Computed values

Crystal  Symmetry  Case  Theory  Remark  Result  lab value
rhombohedral cadmium oxide  R3m  +1% uniaxial deformation along [0001]  r2SCAN  -  unit-cell edge length a 3.604 Å; lattice parameter c 26.14 Å; crystallographic density Dx 6.526 g/cc; mean nearest-neighbour (NN) spacing 2.195 Å; shortest center-to-vertex distance in the Cd coordination polyhedron 2.194 Å; distance from Cd to its farthest first-shell neighbor 2.211 Å  unstrained CdO (rock salt, Fm-3m): density = 8.2386 g/cm³ (300 K, X-ray density)
Ga3SbNAs3  Pmm2  -  HISS  -  volume per atom 21.1 A^3/atom  -
orthorhombic ordered Na0.5Li0.5CaAs0.5P0.5  Pmm2  1/1 superlattice  PBEsol  doubtful  harmonic mean of the directional hole effective masses 2.575 mₑ  -
Cu2CdSnSTe3  Cm  -  HSE06  -  theoretical min. direct gap 0.778 eV  -